DFT results

crystal; space group; case; method; remark; result
Fe2PtPd(110) surface; P4/mmm; 9.5 Å thick film; DFT-PBEsol; -; "DOS within ~0.2 eV of EF 0.828 states/eV per atom; electron spin polarization in an energy window around EF -60.36 %; largest local magnetic moment (spin contribution) 3.155 Bohr magnetons"
Hf3Zr2Mn(100) surface; Cmmm; 7.3 Å thick film; rev-vdW-DF2; -; DOS within ~0.2 eV of EF 1.551 states/eV per atom
Pd8Cu; -; slab cut parallel to the (110) plane, around 12 Å thick, {100} surface in the parent cubic setting; mBEEF; -; DOS within ~0.2 eV of EF 1.366 states/eV per atom
WMoCrC3(11-20) surface; P3m1; 8.5 Å thick film; r2SCAN+rVV10; -; DOS within ~0.2 eV of EF 0.478 states/eV per atom
Cu8P; I4/mmm; -; DFT-PBEsol; -; DOS within ~0.2 eV of EF 0.323 states/eV per atom
SrAg2Zn; R-3m; -; DFT-PBEsol; -; "DOS within ~0.2 eV of EF 0.434 states/eV per atom; ⟨vF⟩ 7.696 10⁵ m/s; G_Hill 20.88 GPa; E_Hill 54.50 GPa; stiffness matrix element C11 100.2 GPa; stiffness matrix element C12 45.94 GPa"
TaNb2Co9; -; slab cut parallel to the (0001) plane, ~12 Å thick, indexed on the ordered crystal's axes, outermost Co replaced by Ir; DFT-r2SCAN; -; DOS within ~0.2 eV of EF 0.926 states/eV per atom
In4SnTe5(100) surface; I4/mmm; 8.8 Å thick film; r2SCAN+SOC; -; DOS within ~0.2 eV of EF 0.405 states/eV per atom
Ru3PtAl4; R-3m; -; DFT-PBEsol; -; "DOS within ~0.2 eV of EF 0.396 states/eV per atom; G_Hill 126.8 GPa; E_Hill 319.1 GPa; stiffness matrix element C11 390.2 GPa; stiffness matrix element C12 137.8 GPa; stiffness matrix element C13 133.5 GPa"
CoPt2(110) surface; I4/mmm; 3.8 Å thick film; HSE03; -; "DOS within ~0.2 eV of EF 0.442 states/eV per atom; electron spin polarization in an energy window around EF -27.25 %; largest local magnetic moment (spin contribution) 2.564 Bohr magnetons"
InGa4PSb4; R3m; -; r2SCAN+SOC; -; DOS within ~0.2 eV of EF 0.034 states/eV per atom
MgY6Ru5(001) surface; Immm; 21.6 Å thick film; mBEEF; -; DOS within ~0.2 eV of EF 0.707 states/eV per atom
Ti8Zn; I4/mmm; -; WC; -; DOS within ~0.2 eV of EF 1.316 states/eV per atom
Sr4Mg3; -; (110) film, about 9 Å thick; DFT-r2SCAN; -; DOS within ~0.2 eV of EF 0.868 states/eV per atom
V3W(110) surface; Fm-3m; 8.5 Å thick film; DFT-PBEsol; -; DOS within ~0.2 eV of EF 1.238 states/eV per atom
YInBi2; -; slab cut parallel to the (110) plane, about 9 Å thick, with scandium in place of the outermost yttrium; DFT-r2SCAN; doubtful; DOS within ~0.2 eV of EF 0.500 states/eV per atom
YSc2Te4; C2/m; (001) surface, 12.8 Å film; DFT-HSE06; -; DOS within ~0.2 eV of EF 0.443 states/eV per atom
MoSi2-type Au2Al(101) surface; I4/mmm; 9.3 Å thick film; DFT-HSE06; -; DOS within ~0.2 eV of EF 0.266 states/eV per atom
ScPtNiGa(11-20) surface; P-6m2; 10.4 Å thick film; BEEF-vdW; -; DOS within ~0.2 eV of EF 0.621 states/eV per atom
Mo5Ag(100) surface; C2/m; 7.7 Å thick film; DFT (LDA); -; DOS within ~0.2 eV of EF 0.798 states/eV per atom
Co3Ni2Al5; -; slab cut parallel to the (101) plane, ~11 Å thick ({510} of the parent cubic lattice), outermost Al replaced by Cu; DFT-r2SCAN; -; "DOS within ~0.2 eV of EF 0.406 states/eV per atom; electron spin polarization in an energy window around EF -6.64 %; largest local magnetic moment (spin contribution) 1.748 Bohr magnetons"
2H-tantalum(IV) sulfide; -; -; rev-vdW-DF2; doubtful: the average over energy may be far from the value at the Fermi level itself, and can even change the other way; DOS within ~0.2 eV of EF 0.792 states/eV per atom
BaInAs(100) surface; Pnma; 7.8 Å thick film; DFT-HSE06; doubtful; DOS within ~0.2 eV of EF 0.314 states/eV per atom
Sc3Pt2Ga3(10-10) surface; P-62m; 12.2 Å thick film; mTASK; -; DOS within ~0.2 eV of EF 0.410 states/eV per atom
rhodium metal(0001) surface; R-3m; 13.1 Å thick film; DFT-HSE06; -; DOS within ~0.2 eV of EF 0.965 states/eV per atom
AgSnMnTe3; -; (001) film, about 9 Å thick (on the ordered crystal's own axes); DFT (LDA); -; "DOS within ~0.2 eV of EF 0.248 states/eV per atom; electron spin polarization in an energy window around EF 89.32 %; largest local magnetic moment (spin contribution) 4.175 Bohr magnetons"
Ti4Nb3; I4/mmm; -; r2SCAN+D3(BJ); -; DOS within ~0.2 eV of EF 1.689 states/eV per atom
Hf5Te4(101) surface; I4/m; 10.5 Å thick film; r2SCAN+D3(BJ); -; DOS within ~0.2 eV of EF 0.591 states/eV per atom
MoPAs; C2/m; -; DFT-PBEsol; -; "DOS within ~0.2 eV of EF 0.247 states/eV per atom; G_Hill 111.8 GPa; E_Hill 277.2 GPa; Hill-averaged Poisson ratio 0.240; vL (polycrystal) 6.699 km s⁻¹; speed of sound (shear waves, polycrystal) 3.918 km s⁻¹"
WRuNiSi3(11-20) surface; R3m; 5.8 Å thick film; r2SCAN+rVV10; -; DOS within ~0.2 eV of EF 0.598 states/eV per atom
ZrIrAs(100) surface; Imm2; 6.2 Å thick film; vdW-DF-cx; -; DOS within ~0.2 eV of EF 0.451 states/eV per atom
V3Ru4Ni(100) surface; I4/mmm; 8.4 Å thick film; DFT-HSE06; -; DOS within ~0.2 eV of EF 0.660 states/eV per atom